crystal  symmetry  case  functional  remark  workfunction [eV]
La3Cr2N6  I4/mmm  (101) surface, 11.2 Å film  DFT (r2SCAN)  doubtful  3.60
Ti2W3 (0001)  R-3m  t_film = 9.1 Å  DFT (r2SCAN)  -  3.52
lanthanum(II) bromide  R3m  ultrathin sheet, 1 layer thick  rev-vdW-DF2  -  4.24
TaMnTe2  P21/c  sheet, 2 layers  DFT-LDA  -  4.45
CrTiSiN (11-20)  R3m  t_film = 8.7 Å  DFT (PBEsol)  -  3.74
Ba3SrPt3  R-3  (11-20) surface, 9.3 Å film  DFT (r2SCAN)  -  2.34
TaMo (110)  P4mm  t_film = 9.0 Å  DFT (PBEsol)  -  4.64
ThAsS  P4/nmm  (100) surface, 9.9 Å film  DFT (r2SCAN)  -  4.09
AlBiS2 (001)  P2/c  t_film = 11.8 Å  rev-vdW-DF2  doubtful  4.61
CaLa3Pt2 (110)  Pmc21  t_film = 4.3 Å  vdW-DF-cx  -  1.74
TiNb2Mo3  Amm2  (010) surface, 11.4 Å film  hybrid DFT (HSE06)  -  4.65
La3Ti2N6  I4/mmm  (101) surface, 11.6 Å film  DFT (PBEsol)  -  4.11
NbCo2Cu (110)  Fm-3m  t_film = 6.1 Å  vdW-DF2  -  4.50
ScHfRuCo (110)  F-43m  t_film = 4.4 Å  r²SCAN+rVV10  -  4.01
Ti2ZnAl (110)  P4/mmm  t_film = 3.9 Å  DFT (PBEsol)  -  3.83
hafnium indium carbide (11-20)  R3m  t_film = 4.9 Å  hybrid DFT (HSE06)  -  3.58